DFT results

Q: What does PBEsol ΔSCF on r2SCAN+rVV10 geometries give for a Cl atom (bonded to Hf of the surface) of reacted SiCl4 (split into Cl3Si (on O) and Cl (on Hf)) on OH-terminated amorphous HfO2 (6.7 OH nm⁻²) (at a coverage of 0.84/nm²) (remark: its lab check passed, but had no case like this; one small patch, and a learned potential made the glass; other products may be lower)?
A: The core-level Cl 2p3/2 binding energy (from the vacuum level of the adsorbate-free surface, calibrated to one measured line) is 202.23 eV.

Task: estimate the r2SCAN ΔSCF on r2SCAN+rVV10 geometries result for a Cl atom (bonded to Al; one of 3 alike) of intact adsorbed AlCl3 on Cl-covered Si(100)-p(2×1) with all dimers doubly occupied (one Cl per dimer Si) (at a coverage of 0.85/nm²) (remark: its lab check passed, but had no case like this).
Answer: core-level Cl 2p3/2 binding energy (from the vacuum level of the adsorbate-free surface, calibrated to one measured line) 204.15 eV

Task: estimate the PBEsol ΔSCF on r2SCAN+rVV10 geometries result for a Cl atom (bonded to Ta; Cl-Ta 2.26 Å) of intact adsorbed TaCl5 on OH-terminated amorphous SiO2 (4.1 OH nm⁻²) (at a coverage of 0.69/nm²) (remark: its lab check passed, but had no case like this; one small patch, and a learned potential made the glass; the surface is metastable, as it has a lower form).
Answer: core-level Cl 2p3/2 binding energy (from the vacuum level of the adsorbate-free surface, calibrated to one measured line) 205.01 eV

Q: What does PBEsol ΔSCF on r2SCAN+rVV10 geometries give for a Cl atom (in Cl3Mo; bonded to Mo, and to Mo of the surface) of the adsorbed product of the step MoCl4* → MoCl3* + Cl* (earlier: MoCl5 dissociates at its bond to Cl) on bare Mo(110) (coverage 0.89 per nm²) (remark: its lab check passed, but had no case like this; the product may have lower forms)?
A: The core-level Cl 2p3/2 binding energy (from the Fermi level, calibrated to one measured line) is 198.70 eV.